At the r2SCAN level, an added Pd atom in a-HfO$_2$ (net charge +1, Fermi energy at midgap, cell average over ground-state sites) (remark: not checked against measurements; a learned potential made the glass; the glass settled further in some cells) shows a dissolution energy relative to bulk Pd of 1.90 eV and a dissolution energy with respect to a free Pd atom of -2.19 eV.
According to RPBE on r²SCAN geometries, an added P atom in a-ZrB$_2$ (seeded in the largest open-volume sites and relaxed, site-averaged) (remark: not checked against measurements; a learned potential made the glass) has a dissolution energy relative to bulk P of 0.08 eV.
At the PBEsol on r²SCAN geometries level, an extra Ni atom in amorphous La2Hf2O7 (charge +1, Fermi level at mid-gap, mean over cells' lowest sites) (remark: not checked against measurements; a learned potential made the glass) shows a dissolution energy relative to bulk Ni of 1.40 eV and a dissolution energy with respect to a free Ni atom of -4.06 eV.
At the r2SCAN level, $\mathrm{Cl_{i}}$ in tetragonal molybdenum disilicide (MoSi$_2$) (No. 139) (lowest-energy site, Cl coordinated by 2 Mo and 6 Si, Cl from HCl with H$_2$ as by-product) (remark: not checked against measurements) shows a solution energy without ZPE correction of 9.22 eV and a dissolution energy including zero-point vibrational energy of 9.25 eV.
According to r2SCAN, $\mathrm{Ti_{i}}$ in hexagonal Ta$_5$N$_6$ (No. 193) (remark: not checked against measurements; the ideal crystal is unstable in this method) has a dissolution energy of Ti, referenced to bulk Ti of -0.23 eV.
According to PBEsol on rescaled r²SCAN geometries, interstitial S in ZrN (Fm-3m) (most stable site, S takes a site of N and pushes that atom out, S next to 6 Zr, host N displaced off the lattice sites, S taken from H2S with release of H2) (remark: not checked against measurements; the lowest interstitial has a host atom off its site, which may take a high barrier to reach; in the undisturbed crystal it would dissolve less, bind to vacancies much more strongly and perhaps move faster; the small cell strains the interstitial, raising its energy) has a solution energy without ZPE correction of 5.57 eV and an impurity solution energy after r2SCAN zero-point correction of 5.51 eV.
According to r²SCAN+rVV10 on rescaled r²SCAN geometries, Cl trapped at a vacancy of C in hexagonal Ti$_2$AlC (No. 194) (vacancy creation plus Cl insertion beside 6 Ti, HCl dissociating to supply Cl and give off H$_2$, removed C at the pure element's chemical potential) (remark: not checked against measurements) has a solution energy without ZPE correction of 2.42 eV and an impurity solution energy after r2SCAN zero-point correction of 2.45 eV.
At the PBEsol on r²SCAN geometries level, Fe on Co's site in CoSi2 (Fm-3m) (remark: not checked against measurements) shows a Fe impurity formation energy, referenced to bulk Fe and bulk Co of 0.62 eV.
At the r2SCAN level, $\mathrm{Y_{Al}}$ in cubic OsAl (No. 221) (remark: not checked against measurements) shows an Y impurity formation energy, referenced to bulk Y and bulk Al of 2.22 eV.
According to r2SCAN, $\mathrm{Cu_{Al}}$ in cubic ScAl (No. 221) (remark: not checked against measurements) has a Cu impurity formation energy, referenced to bulk Cu and bulk Al of 0.40 eV.
At the r2SCAN level, an added Si atom in a-TaB$_2$ (seeded in the largest open-volume sites and relaxed, site-averaged) (remark: not checked against measurements; a learned potential made the glass) shows a dissolution energy relative to bulk Si of 1.14 eV.
According to PBEsol on r²SCAN geometries, interstitial In in TiSi2 (Cmcm) (remark: not checked against measurements; a lower, disordered structure isn't counted; it pushes an atom of Si off its site) has a dissolution energy of In, referenced to bulk In of 5.84 eV.
According to PBEsol on r²SCAN geometries, $\mathrm{Pd_{Ti}}$ in tetragonal dititanium nitride (Ti$_2$N) (No. 136) (element-rich limits at μ$_i$ = μ$_i$(pure element) or where a vacancy formation energy reaches zero, other compounds neglected) (remark: not checked against measurements) has a Pd impurity formation energy in the Ti-rich limit, referenced to bulk Pd of 2.78 eV and a Pd impurity formation energy in the N-rich limit, referenced to bulk Pd of 0.57 eV.
According to optB86b-vdW on r²SCAN geometries, $\mathrm{Ir_{Hf}}$ in cubic hafnium carbide (HfC) (No. 225) (remark: not checked against measurements) has an Ir impurity formation energy, referenced to bulk Ir and bulk Hf of 4.51 eV.
At the r²SCAN on r²SCAN+rVV10 geometries level, one He atom in amorphous phase of Hf$_2$Si$_2$O$_5$N$_2$ (min.-energy site, 1 cell, d(center–nearest atom) = 2.75 Å in pristine glass, min. contact d(He···O) = 2.76 Å) (remark: not checked against measurements; a learned potential made the glass) shows an energy of solution from the gas phase (negative if energetically favourable) of 0.03 eV.
At the PBEsol on r²SCAN geometries level, an added Co atom in a-Al$_3$O$_3$N (net charge -1, Fermi energy at midgap, cell average over ground-state sites) (remark: not checked against measurements; a learned potential made the glass) shows a dissolution energy relative to bulk Co of 4.70 eV and a dissolution energy with respect to a free Co atom of -1.12 eV.
According to RPBE on r²SCAN geometries, an added B atom in a-Ni$_{55}$W$_{45}$ (seeded in the largest open-volume sites and relaxed, site-averaged) (remark: not checked against measurements; a learned potential made the glass) has a dissolution energy relative to bulk B of -1.11 eV and a solution energy at the saddle point of the lowest-barrier hop, relative to bulk B of 0.12 eV.
At the PBEsol on rescaled r²SCAN geometries level, $\mathrm{P_{i}}$ in cubic aluminum (Al) (No. 225) (preferred site, P adjacent to 6 Al, host Al shifted off lattice positions, P from PH$_3$ with H$_2$ evolution) (remark: not checked against measurements) shows a solution energy without ZPE correction of 2.12 eV and an impurity solution energy after r2SCAN zero-point correction of 1.94 eV.
According to PBEsol on r²SCAN geometries, an added Ag atom in a-GeSe$_2$ (net charge -1, Fermi energy at midgap, cell average over ground-state sites) (remark: not checked against measurements; a learned potential made the glass; the guest binds to a flaw of the glass in some cells) has a dissolution energy relative to bulk Ag of -0.01 eV and a dissolution energy with respect to a free Ag atom of -3.09 eV.
According to RPBE on r²SCAN geometries, $\mathrm{Nb_{Hf}}$ in cubic hafnium nitride (HfN) (No. 225) (remark: not checked against measurements) has a Nb impurity formation energy, referenced to bulk Nb and bulk Hf of 1.14 eV.
According to r²SCAN+rVV10 on rescaled r²SCAN geometries, $\mathrm{N_{i}}$ in cubic RuTi (No. 221) (lowest-energy site, N coordinated by 2 Ru and 4 Ti, N from NH$_3$ with H$_2$ as by-product) (remark: not checked against measurements) has a solution energy without ZPE correction of 0.70 eV and an impurity solution energy after r2SCAN zero-point correction of 0.28 eV.
At the r2SCAN level, an added Co atom in a-La$_2$Hf$_2$O$_7$ (net charge +3, Fermi energy at midgap, cell average over ground-state sites) (remark: not checked against measurements; a learned potential made the glass; the glass settled further in some cells) shows a dissolution energy relative to bulk Co of 1.76 eV and a dissolution energy with respect to a free Co atom of -2.86 eV.
According to r2SCAN, Br trapped at a vacancy of Al in cubic IrAl (No. 221) (Br coordinated by 8 Ir and 6 Al, vacancy formation energy included, Br from HBr releasing H$_2$, removed Al referenced to elemental Al) (remark: not checked against measurements; the real crystal is probably full of vacancies, unlike this ideal one) has a solution energy without ZPE correction of 7.67 eV and a dissolution energy including zero-point vibrational energy of 7.67 eV.
At the PBEsol on r²SCAN geometries level, Bi on Ir's site in IrSi (Pnma) (rich limits set by the pure elements or spontaneous vacancies, ignoring other compounds) (remark: not checked against measurements) shows a Bi impurity formation energy in the Ir-rich limit, referenced to bulk Bi of 4.22 eV and a Bi impurity formation energy in the Si-rich limit, referenced to bulk Bi of 2.76 eV.